Calculated properties

Compound; Space group; Functional; Average volume per atom [Å^3/atom]
Pb2Sn2S3Se; P4mm; GGA-PBEsol; 25.4
TiNbMo6; P4/mmm; PET-MAD-S 1.6 (machine-learned potential); 15.9